First-principles data

RPBE run on diffusion of the pair of substitutional S and a vacancy on Sc sites along the Σ5 (310)[001] symmetric tilt grain boundary in L12 Al3Sc (remark: not checked against measurements) finished: segregation energy from the same defect in bulk Al3Sc (negative if bound) = -1.55 eV
r2SCAN+rVV10 run on diffusion of the interstitial H along the coincidence interface of Al3Sc(111) with two sheets of graphene, 3:16 interface supercell, layers twisted by 30°, graphene lattice strained 1.8% and 1.8% (remark: the same calculation in r2SCAN missed its lab check; an idealized interface) finished: segregation energy from the same defect in bulk Al3Sc (negative if bound) = -1.23 eV